{"compound": "cyclo[CCCHCHCH]* -> CHCHCCCH* on Co/Si-terminated CoSi(100)", "method": "RPBE//rev-vdW-DF2", "remark": "not checked against measurements", "energy of reaction with all species adsorbed separately [eV]": 0.04}
{"compound": "clean TiN(100) surface", "system": "reaction MoCl5 → MoCl4* + Cl* at a full inhibitor layer of bis(dimethylamino)dimethylsilane (bound by SiMe2(NMe2)2 → SiC4H12N* + C2H6N*; 1.1 per nm²), 1.78 nm² cell", "method": "r²SCAN+rVV10", "remark": "not checked against measurements; other bonds change too", "adsorbed-product state energy with respect to the isolated reactants [eV]": -4.62}
{"compound": "hydrogenated amorphous silicon carbonitride (SiCN:H) with 39% H (modelled as Si36N22C28H54)", "system": "reaction Si-CH3 + CH3OH → Si-OCH3 + CH4 of one molecule with one Si-CH3 bond, at one 1.87 Å bond picked as typical, with the attacked Si bonded to 1 H and 3 C, and the leaving C to 3 H and 1 Si at angles of 105°, 113° and 114° to the bond", "method": "rev-vdW-DF2 on r²SCAN+rVV10 geometries", "remark": "the same calculation in r2SCAN+rVV10 missed its lab check on reaction energies; the glass is a bond-switching model", "overall reaction energy from the separated molecule and glass to the reacted glass and gaseous by-product (negative if exothermic) [eV]": -1.24}
{"compound": "splitting of CH3OH* into CH3* and OH* on the RuAl(100) surface with aluminum as the outermost layer", "method": "r²SCAN+rVV10//rev-vdW-DF2", "remark": "not checked against measurements", "energy of reaction with all species adsorbed separately [eV]": -1.55}
{"compound": "dissociation of adsorbed CH2CHCHC into CHCHCHC* and H* on Si-terminated t-WSi2(112) (tetragonal)", "method": "optB88-vdW//rev-vdW-DF2", "remark": "not checked against measurements; the surface itself rearranges", "energy of reaction with all species adsorbed separately [eV]": 0.27}
{"compound": "decomposition of SiCl2I2* into SiClI2* and Cl* over Si/Ti-terminated TiSi2(131) in the C54 phase (lattice constants ordered a < b < c)", "method": "r²SCAN+rVV10//rev-vdW-DF2", "remark": "not checked against measurements; an adsorbate has partly split", "energy of reaction with all species adsorbed separately [eV]": -1.39}
{"compound": "surface reaction MoO(OH)_ads → MoO2_ads + H_ads on single-crystal Mo(321)", "method": "rev-vdW-DF2", "remark": "this method puts whole depositions too far uphill", "energy of reaction with all species adsorbed separately [eV]": -1.37}
{"compound": "reaction Ta(N(CH3)2)2(NH3)* → Ta(N(CH3)2)2* + NH3* on N-terminated ε-TaN(10-11)", "method": "rev-vdW-DF2", "remark": "this method puts whole depositions too far uphill", "energy of reaction with all species adsorbed separately [eV]": -0.50}
{"compound": "CHCHCCH(ads) → CHCCH(ads) + CH(ads) on hexagonal MoSi2(10-11) (Si termination)", "method": "RPBE//rev-vdW-DF2", "remark": "not checked against measurements", "energy of reaction with all species adsorbed separately [eV]": 0.07}
{"compound": "hydroxylated tetragonal SrTiO3(001), SrO-ended, with 3.3 OH that bridge two Sr and 3.3 lattice OH per nm²", "system": "etch step *Sr + *OH + HF(g) → *Sr-F + H2O(g) (HF turning OH into H2O, with its F going to Sr), 1.21 nm² cell", "method": "RPBE//r²SCAN+rVV10", "remark": "not checked against measurements; the surface is metastable, as it has a lower form", "energy of reaction between the separated reactants and the separated products [eV]": -0.39, "ΔE_rxn (separated reactants → separated products, most favourable site found) [eV]": -0.82, "energy change from the separated reactants to the products as adsorbed, desorption not included [eV]": -1.08}
{"compound": "the reaction CH2CC* → CHCC* + H* on Al/Rh-terminated RhAl(110)", "method": "optB88-vdW//rev-vdW-DF2", "remark": "not checked against measurements", "energy of reaction with all species adsorbed separately [eV]": 0.37}
{"compound": "bare Ru(0001)", "system": "reaction RuO4 → RuO3* + O* at a full inhibitor layer of bis(dimethylamino)dimethylsilane (bound by SiMe2(NMe2)2 → SiC6H17N2* + ½ H2; 1.9 per nm²), less one molecule per cell,, 1.57 nm² cell", "method": "optB88-vdW//r²SCAN+rVV10", "remark": "not checked against measurements; its electronic state is in doubt", "adsorbed-product state energy with respect to the isolated reactants [eV]": -5.16}
{"compound": "H/Si(111) at a coverage of one H on every top-layer Si atom", "system": "etch step (*Si)Si(OH)3 → *Si(OH) + Si(OH)2(g) (Si(OH)2 leaving), 1.15 nm² cell", "method": "r²SCAN+rVV10", "remark": "this method missed its lab check on desorption", "ΔE_rxn (to separated products) [eV]": 2.30}
{"compound": "amorphous SiO2 with 4.1 OH per nm²", "system": "reaction [C4H10O3P]* + Mo(PhEt)2 → [C4H10O3P]Mo(PhEt)* + PhEt (Mo(PhEt)2 = bis(ethylbenzene)molybdenum) at a full inhibitor layer of butylphosphonic acid (bound by BuPO3H2 + OH* → PC4H10O3* + H2O; 3.4 per nm²), less one molecule per cell,, 1.45 nm² cell", "method": "HSE06-D3(BJ)//r²SCAN+rVV10", "remark": "not checked against measurements; one patch of a glass that a learned potential made; the slab has a lower form", "E(separated products) − E(separated reactants) [eV]": 2.50}
{"compound": "the reaction Ir(MeCp)(chd)* + O* → Ir(chd)* + cyclo[C(CH3)(O)CHCHCHCH]* on Ir(111)", "system": "chd: 1,3-cyclohexadiene", "method": "r²SCAN+rVV10//rev-vdW-DF2", "remark": "this method puts whole depositions too far uphill", "energy of reaction with all species adsorbed separately [eV]": -2.70}
{"compound": "a-Al3O3N", "system": "reaction Al-O + H2O → Al-OH + H-O of one molecule with one Al-O bond, mean over 3 typical bonds", "method": "rev-vdW-DF2 on r²SCAN+rVV10 geometries", "remark": "the same calculation in r2SCAN+rVV10 missed its lab check on reaction energies; a learned potential made the glass; the search is unsure in glasses with a metal; many such bonds gave no path; at some sites the attacked bond doesn't fully break; at some sites it includes a lasting rearrangement of the glass", "net reaction energy E_rxn (reference: molecule in vacuum and empty glass matrix, negative values favorable) [eV]": 1.05}
{"compound": "OH-terminated amorphous Al2O3 (7.2 OH nm⁻²)", "system": "reaction [C4H4N]* + MoCl5 → Cl* + [C4H4N]MoCl4 at a full inhibitor layer of pyrrole (bound by pyrrole + OH* → C4H4N* + H2O; 2.7 per nm²), less one molecule per cell,, 1.11 nm² cell", "method": "optB88-vdW//r²SCAN+rVV10", "remark": "not checked against measurements; in the adsorbed product the ligand only bridges to the surface; one patch of a glass that a learned potential made; the slab has a lower form", "adsorbed-product state energy with respect to the isolated reactants [eV]": -1.16}
{"compound": "Pt(111) with 3.7 O per nm² on its terrace", "system": "etch step *PtO + *O → PtO2(g) (the Pt is an adatom, and takes O from the terrace), 1.07 nm² cell", "method": "r²SCAN+rVV10", "remark": "not checked against measurements; its electronic state is in doubt; the path was followed in a higher electronic state", "ΔE to the adsorbed final state, prior to desorption [eV]": -0.23, "energy change on desorption of the gaseous product [eV]": 2.59}
{"compound": "OH-terminated amorphous HfO2 (6.7 OH nm⁻²)", "system": "reaction [C6H6N]* + MoCl5 → Cl* + [C6H6N]MoCl4 at a full inhibitor layer of aniline (bound by aniline + OH* → C6H6N* + H2O; 4.2 per nm²), less one molecule per cell,, 1.19 nm² cell", "method": "HSE06-D3(BJ)//r²SCAN+rVV10", "remark": "not checked against measurements; in the adsorbed product the ligand only bridges to the surface; one patch of a glass that a learned potential made", "adsorbed-product state energy with respect to the isolated reactants [eV]": -1.23}
{"compound": "the reaction AlClI3* → AlI3* + Cl* on Al/Ir-terminated IrAl(110)", "method": "rev-vdW-DF2", "remark": "this method puts whole depositions too far uphill; a bond is so stretched that an adsorbate may be little more than its pieces", "energy of reaction with all species adsorbed separately [eV]": 0.26}
{"compound": "O atom transfer from adsorbed HCHO to the Si-terminated Mo3Si(110) surface, leaving CH2*", "method": "optB88-vdW//rev-vdW-DF2", "remark": "not checked against measurements", "energy of reaction with all species adsorbed separately [eV]": -0.84}
{"compound": "decomposition of the BF adsorbate to B and F adatoms on rhodium (211)", "method": "RPBE//rev-vdW-DF2", "remark": "not checked against measurements", "energy of reaction with all species adsorbed separately [eV]": 0.84}
{"compound": "w-CoO(0001) with a bridging OH density of 5.7 × 10¹⁴ cm⁻² (Co native oxide model)", "system": "reaction O-H* + HfCl4 → O-HfCl3* + HCl at a full inhibitor layer of aniline (bound by aniline + OH* → C6H6N* + H2O; 3.6 per nm²), less one molecule per cell,, 1.40 nm² cell", "method": "optB88-vdW//r²SCAN+rVV10", "remark": "not checked against measurements; this method nearly closes the oxide's gap", "E(separated products) − E(separated reactants) [eV]": -1.38}
{"compound": "a-Si3N4 slab terminated by NH2 (4.3 nm⁻²) and NH (4.3 nm⁻²)", "system": "reaction N-H* + HfCp2Me2 → N-Hf(C5H5)2Me* + CH4 (HfCp2Me2 = bis(cyclopentadienyl)dimethylhafnium) at a full inhibitor layer of acetic acid (bound by AcOH + NH2* → C2H3O2* + NH3; 4.3 per nm²), 1.16 nm² cell", "method": "rev-vdW-DF2//r²SCAN+rVV10", "remark": "not checked against measurements; its edge-sharing tetrahedra may be unusually reactive; one patch of a glass that a learned potential made; the slab has a lower form", "adsorbed-product state energy with respect to the isolated reactants [eV]": 0.98, "E(separated products) − E(separated reactants) [eV]": -0.26}
{"compound": "*CH3NH → *CH2NH + *H on the Al/Ni-terminated NiAl(110) facet", "method": "r²SCAN+rVV10//rev-vdW-DF2", "remark": "not checked against measurements", "energy of reaction with all species adsorbed separately [eV]": 0.33}
{"compound": "reaction WHCp2* → WCp2* + H* on W(110)", "method": "optB88-vdW//rev-vdW-DF2", "remark": "this method puts whole depositions too far uphill", "energy of reaction with all species adsorbed separately [eV]": -0.13}
{"compound": "the reaction Al(N(CH3)2)Cl* → AlCl* + N(CH3)2* on Al-terminated θ-CuAl2(001)", "method": "rev-vdW-DF2", "remark": "this method puts whole depositions too far uphill", "energy of reaction with all species adsorbed separately [eV]": 0.72}
{"compound": "otherwise H-covered 4H-SiC(11-20)", "system": "reaction BH3(g) → BH2* + H* (dissociative adsorption; BH2 goes to the C atom and H to the Si atom) at two bonded surface atoms (bare Si and bare C), 1.07 nm² cell", "method": "RPBE//r²SCAN+rVV10", "remark": "not checked against measurements", "overall reaction energy, from the separated reactants to the product [eV]": -2.44}
{"compound": "the reaction Pt(MeCp)* + H* → Pt* + MeCpH* on Si-terminated PtSi(011) (axes b < a < c)", "system": "MeCpH: 1-methylcyclopentadiene", "method": "r²SCAN+rVV10//rev-vdW-DF2", "remark": "this method puts whole depositions too far uphill", "energy of reaction with all species adsorbed separately [eV]": 0.27}
{"compound": "bare (10-10) surface of wurtzite ZnO", "system": "etch step *Zn + *OH + HF(g) → *Zn-F + H2O(g) (HF turning OH into H2O; once the site has reacted with 1 HF), 1.34 nm² cell", "method": "HSE06-D3(BJ)//r²SCAN+rVV10", "remark": "not checked against measurements", "net energy change from isolated reactants to isolated products [eV]": -0.07}
{"compound": "amorphous TiO2 with 4.1 OH per nm²", "system": "reaction [C4H9S]* + TiCl4 → Cl* + [C4H9S]TiCl3 at a full inhibitor layer of butanethiol (bound by BuSH + OH* → C4H9S* + H2O; 2.7 per nm²), less one molecule per cell,, 1.46 nm² cell", "method": "r²SCAN+rVV10", "remark": "not checked against measurements; in the adsorbed product the ligand only bridges to the surface; one patch of a glass that a learned potential made", "adsorbed-product state energy with respect to the isolated reactants [eV]": -1.19}
{"compound": "otherwise clean GaN(10-10)", "system": "reaction CH3* + H* → CH4(g) (recombinative desorption) at two bonded surface atoms (Al-CH3 and N-H), 1.32 nm² cell", "method": "ωB97M-V//r²SCAN+rVV10", "remark": "not checked against measurements", "ΔE_rxn (separated products) [eV]": 1.62}